Simulation summary

Calculations on the etch step (*O)SiF3 + HF(g) + NH3(g) → *OH + NH3(g) + SiF4(g) (HF breaking the last Si-O back bond, with NH3 as the proton's relay; once the site has reacted with 2 HF) on α-cristobalite SiO₂(101) with 4.9 × 10¹⁴ NH₂ cm⁻² (A_cell = 1.63 nm²) with HSE06-D3(BJ)//r2SCAN+rVV10 with a ωB97M-V cluster correction (remark: not checked against measurements; the surface is metastable, as it has a lower form) yield an energy change on co-adsorbing the two unreacted molecules (negative means bound) of -1.13 eV, a ΣE(isolated products) − ΣE(isolated reactants) of 0.31 eV and an E(adsorbed products) − E(separated reactants) of -0.82 eV.

With LAK on r2SCAN geometries, we obtain for a Ga atom (bonded to 4 O; 3.73 Å from the defect) at an O vacancy (charge +2; the missing O was bonded to 1 In and 2 Ga; nearest metals Ga at 1.9 Å, Ga at 2.1 Å, In at 2.1 Å, In at 3.3 Å and Ga at 3.5 Å) in amorphous In-Ga-Zn oxide (In:Ga:Zn = 3:2:1) (remark: such values missed their lab check; a learned potential made the glass; includes a lasting rearrangement of the glass) a ⁷¹Ga quadrupolar coupling constant C_Q of -33.6 MHz.

Calculations on a N substitutional on O in theta-aluminum(III) oxide (O site, CN = 3 (Al), d_avg = 1.83 Å, M = 0 μB (q = +3), 1 μB (q = +2)) with DD-r2SCAN (remark: it has rearranged away from the named sites; the same atoms are lower as another defect) yield a (+3/+2) level relative to the valence band maximum of 1.34 eV and a (+3/+2) level's depth below the conduction band minimum of 7.31 eV.

With rev-vdW-DF2, we obtain for an ordered monolayer of the amine C6H7N (R-NH2 → RNH2*, R = phenyl) on bare β-Ga₂O₃(010) (packing density 4.37 molecules/nm², 3 per supercell) a mean number of adsorbate–substrate bonds of 1 per molecule and a mean molecule–substrate nitrogen–gallium bond distance of 2.06 Å.

Calculations on the reaction 1/2 Br2(g) → Br(surface) on initially bare InP(110), after adsorbing 8.2 Br per nm² (1.47 nm² cell) with HSE06//r2SCAN+rVV10 (remark: r2SCAN+rVV10 missed its lab check on metals; a rebuilt layer, which a real surface needn't reach) yield an average reaction energy from zero to this coverage of -1.26 eV and an incremental reaction energy, averaged from 5.4 per nm² up to this coverage of -0.81 eV.

With HSE06-D3//r2SCAN+rVV10, we obtain for SiMeCl3 adsorbed on bare monoclinic ZrO2(-111) (adsorbed without dissociation, 0.75/nm²) (remark: not checked against measurements; at best metastable, as a reacted form is lower in r2SCAN+rVV10) an adsorption energy, negative when adsorption is favourable of -1.75 eV.

With PBEsol on HSE06 geometries, we obtain for H at an interstitial site adjacent to an Al substitutional on Ge in alpha-quartz germanium(IV) oxide (charge +1, spin 1/2, about C1 symmetry, nucleus: Ge with 4 O at 1.72 to 1.83 Å, 1.83 Å from the atom with the most spin) (remark: HSE06, which gave the structure, may spread the hole too far; the isotropic part lacks core polarization) an isotropic ⁷³Ge hyperfine constant of 9.65 MHz and a ⁷³Ge dipolar hyperfine constant T (A∥ = a_iso + 2T) of 0.23 MHz.

Calculations on the removal of one surface atom as Co(g) on initially clean Co(0001) after adsorption of 9.5 Cl atoms per nm² (0.63 nm² slab cell) with RPBE//r2SCAN+rVV10 (remark: not checked against measurements; an upper bound; its electronic state is in doubt) yield a ΔE_rem (minimum over sites found, any ligands supplied by the surface) of 4.78 eV.

Calculations on Mn on Ge's site in diamond-cubic Ge (space group Fd-3m) (at the measured lattice, charge -2, spin 5/2, about Td symmetry, nucleus: Mn with 4 Ge at 2.45 to 2.46 Å, part of the defect and with the most spin) with DFT-HSE06 (remark: transition-metal guests' couplings missed their lab check; the orbital term is left out, and may be large) yield an A_iso(⁵⁵Mn) of -48.7 MHz and a dipolar part T of the ⁵⁵Mn hyperfine interaction (A∥ = a_iso + 2T) of 0.00 MHz.

Calculations on the bond-breaking step (CH₃)₂NNH₂* → CH₃N(CH₂)NH₂* + hydrogen adatom on rhodium (111) with a preadsorbed NH density of 7.9 nm⁻² (slab cell with a surface area of 1.01 nm²) with RPBE//rev-vdW-DF2 (remark: the barrier may be too high, as the path starts above the reactants' lowest state; it binds differently on the clean surface) yield a change in apparent activation energy relative to the clean surface, both measured from the gas phase of 1.54 eV.

Calculations on a Cl adatom on Ag(100) with DFT-PBEsol (remark: the same calculation in r2SCAN+rVV10 missed its lab check on barriers) yield a lowest hopping diffusion barrier of 0.142 eV.

Calculations on one impact of a neutral 35 eV Ar atom on bare Ru(0001) surface (at normal incidence, aiming point 0.1 Å from the highest Ru atom, line of incidence 0.10 Å from surface Ru and 1.48 Å from Ru at a depth of 2.0 Å, substrate at 0 K) with r2SCAN molecular dynamics (remark: one trajectory, not a mean) yield a largest depth attained by Ar along the inward normal from the uppermost host atom (negative above it) of -1.28 Å, a closest approach d_min of the incident particle to any Ru atom of 1.40 Å and a maximum E_recoil over all Ru atoms of the slab of 22.12 eV.

Calculations on a P substitutional on N adjacent to a Li substitutional on Ga in wurtzite gallium mononitride (charge -1, spin 1/2, about C3v symmetry, nucleus: Li with 3 N at 1.95 to 1.96 Å, 1 P at 2.37 Å and 3 Ga at 2.69 Å, part of the defect, 2.37 Å from the atom with the most spin) with DFT-HSE06 yield a Np↑ − Np↓ in the atom's PAW sphere of 0.002 electrons.

With RPBE on rescaled rev-vdW-DF2 geometries, we obtain for Si-terminated PtSi(011) with subsurface interstitial N (with b < a < c, N loading of 1.3 atoms/nm², energetically preferred site 2.37 to 4.73 Å deep) (remark: the same calculation in rev-vdW-DF2 missed its lab check on pure metals; reference state: metastable, as a structure with a displaced host atom lies lower) an energy difference ΔE with respect to N at the surface adsorption site of 0.28 eV.

With harmonic transition-state theory on rev-vdW-DF2, we obtain for the reaction SiCl2CH3* → SiClCH3* + Cl* on Si-terminated HfSi(210) (axes b < c < a) (remark: this method missed its lab check on barriers) a log10 of the forward rate coefficient in s⁻¹ at 200 °C of 12.1, a log10 of the forward rate coefficient in s⁻¹ at 300 °C of 12.3, a log10 of the forward rate coefficient in s⁻¹ at 400 °C of 12.4 and a log10 of the reverse rate constant in s⁻¹ at 300 °C, per site at unit coverages of 9.9.

With DFT-PBEsol, we obtain for the band of the umbrella of SiH3 bonded to Si (one mode per cell) at the reacting site after the step SiH3CH3(g) → SiH3* + CH3* (at two bonded surface atoms (bare Si and bare Si)) on Si(110) covered with hydrogen except at the reacting site (1.3 nm² per periodic cell) (remark: not checked against measurements; the product may have lower forms; rough, from few k-points) an IR intensity per cell summed over both in-plane directions of 180 km/mol.

With DD-RSH-CAM, we obtain for Na at an interstitial site in ordered Ga₀.₅Al₀.₅Sb (space group P-4m2, #115) (alloy with ordered site occupancies) (remark: a lower state may be missing; this method missed its lab check) a maximum stable charge state, q_max of 1 e and a lowest stable charge state of 0.00 e.

Calculations on the reaction AlI3* → AlI2* + I* on Al-terminated γ-TiAl(110) precovered with 3.7 CH3CH(CH3)O per nm² (slab cell with a surface area of 1.37 nm²) with RPBE//rev-vdW-DF2 (remark: the saddle has no imaginary mode on a rigid slab; the layer rearranges into a higher form than its reference, and a lower one may exist; the search may have missed a lower arrangement of the layer; the barrier may be too low, as DFT didn't follow the whole path; any barrier to entering the layer is left out; an earlier saddle may be higher) yield an ETS − E(gas-phase reactant) of 2.06 eV.

Calculations on Ag in solid solution in niobium disilicide (space group P6₂22, #180) (Δμi ≤ 0 and vacancy E_f ≥ 0 as the only bounds on the rich limits, no limits from other compounds) with DFT-r2SCAN (remark: this method missed its lab check; this route is in doubt) yield an activation energy for Nb-vacancy-mediated diffusion at equilibrium under Nb-rich conditions, referenced to the most stable site of 11.17 eV and an activation energy for Nb-vacancy-mediated diffusion at equilibrium under Si-rich conditions, referenced to the most stable site of 7.16 eV.

Calculations on vacancy-mediated migration of Ge in trinickel silicide (space group Pm-3m, #221) (initial Ge substitution on the Ni sublattice with an Ni vacancy, most stable pair places Ge on a Si site, chemical-potential bounds set by the pure elements or zero vacancy formation energy, no other compounds considered) with PBEsol on r2SCAN geometries (remark: the same calculation in r2SCAN missed its lab check; an upper bound; diffusion in real samples may be far faster) yield an activation energy of diffusion with equilibrium vacancies, Ni-rich of 2.49 eV and an activation energy of diffusion with equilibrium vacancies, Si-rich of 1.78 eV.

Calculations on a free-standing (100) slab of polar orthorhombic (Pca21) HfO₂ with 6 cation layers (polar axis along c, 1×2 supercell, clean surfaces, 2 Lu substituting for Hf in the second cation layer, 1 O vacancy, both per 51 Å² supercell) with r2SCAN+rVV10 (remark: this method missed its lab check; the doped film is only metastable with the dopants in the middle; includes a rearrangement of a face with the dopants in the middle) yield a ΔE_seg(Lu) relative to the middle of the film, < 0 if favorable of -0.175 eV per Lu.

With r2SCAN+rVV10, we obtain for the reaction Si-O + HBr → Si-Br + H-O of one molecule with one Si-O bond in SiOₓ glass (x = 1.75, simulated as Si₄₀O₇₀) (at one 1.63 Å bond picked as typical, with the attacked Si bonded to 3 O and 1 Si, and the leaving O to 2 Si at an angle of 147° to the bond, with the molecule beside it, before it reacts) (remark: the glass is a bond-switching model) a net Bader charge of the silicon atom under attack of 2.37 e, a net Bader charge on the departing O of -1.64 e, a Bader charge on the Br atom of the molecule of -0.16 e and a Bader charge of the transferred hydrogen of 0.19 e.

With DD-PBE0, we obtain for a single H substituting for one O in amorphous In–Ge oxide of composition In:Ge = 5:1 (mean over sites, EF = E_CBM, vs. ½O₂ and ½H₂) (remark: a learned potential made the glass; not checked against measurements; some of its traps are shallow in r2SCAN, and may ionise in a larger cell) an E^f (q = -1) of 4.17 eV.

Calculations on an O atom (bonded to 2 Ga and 1 Zn; 3.31 Å from the defect) at interstitial H (charge +1; as a hydroxyl; nearest metals Ga at 2.5 Å, Zn at 2.6 Å, Zn at 2.7 Å, Ga at 2.8 Å and Zn at 3.0 Å) in a-GaZnO (Ga:Zn = 1:2) with HSE06 on r2SCAN geometries (remark: such values missed their lab check; a learned potential made the glass; includes a lasting rearrangement of the glass; the sign means little, as η is near 1) yield a ¹⁷O quadrupole coupling constant (C_Q) of -5.37 MHz.

With harmonic transition-state theory on rev-vdW-DF2, we obtain for the reaction Ir(C2H4)2(acac)* → Ir(C2H4)2* + acac* on Ir(111) precovered with 5.0 C2H5 per nm² (1.61 nm² cell, acac: acetylacetonate) (remark: this method missed its lab check on clean surfaces' barriers; the barrier may be too high, as the path starts above the reactants' lowest state; DFT didn't follow the whole path; may be too fast, as any rise to the separated fragments isn't counted) a log10 of the forward rate coefficient in s⁻¹ at 200 °C of -18.6, a log10 of the forward rate coefficient in s⁻¹ at 300 °C of -13.4, a log10 of the forward rate coefficient in s⁻¹ at 400 °C of -9.7 and a log10(sr) at 300 °C, with sr the reactive sticking coefficient without blocking by the layer of -25.1.

Calculations on the reaction Co(acac)2* → Co(CH3C(O)CHC(CH2)O)(acac)* + H* on Si-terminated CoSi2(111) precovered with 6.1 Co per nm² (1.49 nm² cell, acac: acetylacetonate) with optB88-vdW//rev-vdW-DF2 (remark: the same calculation in rev-vdW-DF2 missed its lab check on clean surfaces' barriers) yield a forward activation barrier from the adsorbed reactant of 0.69 eV, an ETS − E(gas-phase reactant) of -2.62 eV and a change in apparent activation energy relative to the clean surface, both measured from the gas phase of -1.04 eV.

With DFT-r2SCAN, we obtain for a free-standing (100) slab, 3.09 nm thick, of osmium monosilicide (space group Pm-3m, #221) (21 atomic layers, Si-terminated on both sides, T = 300 K, transport along [010], projected onto atomic spheres) (remark: magnetic here, unlike the bulk, perhaps spuriously; functionals differ widely on its moments; another spin state competes) a G_layer/G_total (ballistic, layer 1 from the top, Si) of 7.4 %, a G_layer/G_total (ballistic, layer 2 from the top, Os) of 11.2 %, a G_layer/G_total (ballistic, layer 3 from the top, Si) of 2.0 %, a G_layer/G_total (ballistic, layer 4 from the top, Os) of 7.4 %, a G_layer/G_total (ballistic, layer 5 from the top, Si) of 2.1 % and a G_layer/G_total (ballistic, layer 6 from the top, Os) of 5.7 %.

With RPBE on r2SCAN+rVV10 geometries, we obtain for a shorted metal-ferroelectric-metal structure of Pca2_1 HfO₂(001) with W(110) as top and bottom electrodes (8 cation planes thick, bcc W strained to fit the film, abrupt single-domain model, polarization counted from cubic fluorite, polarized from bottom to top, with one O moved from the film's outermost layer into the electrode at the bottom interface, one per 79 Å², neutral cell) (remark: the same calculation in r2SCAN+rVV10 missed its lab check) a ΔE for O transfer (film → electrode) of 3.54 eV.

With harmonic transition-state theory on RPBE//rev-vdW-DF2, we obtain for the reaction Mo((CH3)3CN)2Cl2* → Mo(CH3C(CH2)(CH3)N)((CH3)3CN)Cl2* + H* on Mo(110) precovered with 9.1 NH per nm² (slab cell with a surface area of 1.75 nm²) (remark: the layer has a lower arrangement that the search missed; the layer rearranges into a higher form than its reference, and a lower one may exist; may be too fast, as any rise to the separated fragments isn't counted) a log10(sr) at 300 °C, with sr the reactive sticking coefficient without blocking by the layer of -23.7.

Calculations on H bound to the Mo vacancy in moly disilicide (space group I4/mmm, #139) (H neighboring 1 Si, incl. Mo vacancy formation, μ_H from H₂(g), μ_Mo from pure Mo) with r2SCAN+rVV10 on rescaled r2SCAN geometries (remark: not checked against measurements; vacancy energies converge slowly with the cell's size in this crystal) yield a solution energy E_sol excluding zero-point energy of 4.62 eV and a zero-point-corrected dissolution energy (zero-point term from r²SCAN) of 4.67 eV.

With DFT-HSE06, we obtain for a Mn substitutional on Mg in rutile magnesium difluoride (remark: this method missed its lab check) a maximum stable charge state, q_max of 2 e and a lowest stable charge state of 0.00 e.

Calculations on an O atom (bonded to 3 In and 1 Ga; 3.60 Å from the defect) at interstitial H (charge +1; as a hydroxyl; nearest metals Ga at 2.5 Å, In at 2.7 Å, In at 2.9 Å, Zn at 3.1 Å and Ga at 3.1 Å) in amorphous indium gallium zinc oxide with an atomic ratio of In:Ga:Zn = 2:3:1 with DFT-r2SCAN (remark: such values missed their lab check; a learned potential made the glass) yield a ¹⁷O quadrupole coupling constant (C_Q) of -3.40 MHz and an asymmetry parameter η of the electric field gradient tensor of 0.84.